InGa<sub>6</sub>As<sub>7</sub> in R3, Sb atom occupying an As lattice site (SbAs) (site 2 of 3), 1/14 substitution / B1WC / calculated widest gap near the Fermi level: 0.975 eV / calculated gap between filled and empty levels: 0.975 eV
Ge<sub>11</sub>Si<sub>5</sub> in Cm, neutral missing Si atom (VSi) (site 3 of 5), supercell of 48 atoms / LDA / largest spin moment on one atom: 0.000 μB
Si<sub>2</sub>GeSn in Ama2 / LDA / volume: 23.1 Å³ per atom
WPt2Ge3 in Pmc21 / PBEsol / density of states within about 0.4 eV of the Fermi level: 0.238 states/eV per atom / shear modulus (Hill average): 86.23 GPa / Young's modulus (Hill average): 225.2 GPa / Poisson's ratio (Hill average): 0.306 / longitudinal speed of sound in a polycrystal: 4.703 km/s / transverse speed of sound in a polycrystal: 2.488 km/s
Sc<sub>2</sub>ZnAl in P4/mmm / PBEsol / volume: 18.4 Å³ per atom
NiCu3Al in R3m, (11-20) surface, 9.1 Å film / SevenNet-l3i5 (machine-learned potential) / surface energy: 1.63 J/m²
Zr2SbP in P63/mmc, Hf substituting for Zr, 1 in 16 / LAK (remark: doubtful: it includes the strain energy of another functional's geometry) / substitution energy: 0.40 eV
Hf<sub>3</sub>ZrRu<sub>4</sub>Co<sub>16</sub> in P-43m / PET-OMat-S (machine-learned potential) / formation energy: -0.18 eV per atom
trigonal LuLi2KSb2 in P-3m1, trigonal / PBEsol (remark: doubtful) / mean electron effective mass: 0.51 electron masses
Y<sub>3</sub>ScC<sub>2</sub>Se<sub>2</sub> in P3m1 / PET-MAD-S 1.6 (machine-learned potential) / lowest optical phonon at the zone centre (negative if imaginary): 77.48 cm⁻¹
Mg<sub>12</sub>In<sub>3</sub>Ga in P4/mmm, neutral In-on-Mg antisite defect (InMg) (site 3 of 5), supercell of 32 atoms / HSE06 / density of states within about 0.4 eV of the Fermi level: 0.339 states/eV per atom
Al<sub>2</sub>SSe<sub>2</sub> in I4<sub>1</sub>md, neutral missing S atom (VS), supercell of 30 atoms / r²SCAN50 / calculated widest gap near the Fermi level: 3.893 eV / calculated gap between filled and empty levels: 3.893 eV
Be2Hf in P6/mmm, (11-20) surface, 5.7 Å film / r2SCAN / work function: 4.38 eV
MgTl<sub>2</sub>SiTe<sub>4</sub> in I-42m, (100) face, slab thickness = 8.3 Å / r2SCAN / calculated smallest direct gap: 1.299 eV
BaPtCu in P-6m2 / r2SCAN / density of states within about 0.4 eV of the Fermi level: 0.403 states/eV per atom
Ta<sub>2</sub>Mo in P4/nmm / EAM (force field) / volume: 17.1 Å³ per atom
NiCu<sub>2</sub>Al in I-4m2, (100) face, slab thickness = 7.2 Å / r2SCAN / calculated band gap: 0.00 eV
Au<sub>6</sub>CuSn<sub>12</sub> in R-3, (0001) face, slab thickness = 7.6 Å / SevenNet-l3i5 (machine-learned potential) / surface energy: 0.27 J/m²
MgSc<sub>3</sub>Ir<sub>2</sub> in P4/mmm, (110) face, slab thickness = 6.6 Å / PET-MAD-S 1.6 (machine-learned potential) / surface energy: 1.45 J/m²
AlSiCN in P3m1, (11-20) face, slab thickness = 7.7 Å / r2SCAN / calculated smallest direct gap: 2.413 eV
CoPt<sub>5</sub>, film with its surfaces parallel to the (110) planes, film thickness ~8 Å, {100}-oriented with respect to the parent cubic axes, Ir in place of the outermost Co / r2SCAN / density of states within about 0.2 eV of the Fermi level: 1.217 states/eV per atom / spin polarisation near the Fermi level: -1.13 % / largest spin moment on one atom: 2.267 μB
Sn<sub>2</sub>Ag<sub>3</sub>AuIn<sub>2</sub>Bi<sub>2</sub> in P3m1 / PET-MAD-S 1.6 (machine-learned potential) / volume: 28.4 Å³ per atom
akimotoite (MgSiO<sub>3</sub>) in R-3, Y atom occupying a Mg lattice site (YMg), 1/8 substitution / PET-OMat-S (machine-learned potential) / substitution energy: 1.16 eV
Fe<sub>2</sub>Pd<sub>3</sub>Au in P4/mmm, (110) face, slab thickness = 5.8 Å / LDA / net magnetic moment: 1.21 μB per atom